First-principles data

We ran PBE+D3(BJ) on a 2D sheet of Mo2NbS6 (#8) (2 layers) and found that its WF is 6.05 eV. We ran DFT (LDA) on Sn3Y(111) (#221) (10.6 Å film) and found that its WF is 4.12 eV. We ran DFT-PBEsol on Al2CuAg(11-20) (#187) (4.3 Å film) and found that its WF is 4.41 eV. When RuMo(11-20) (#187) (6.9 Å film) is calculated with DFT-PBEsol, the WF is 4.24 eV.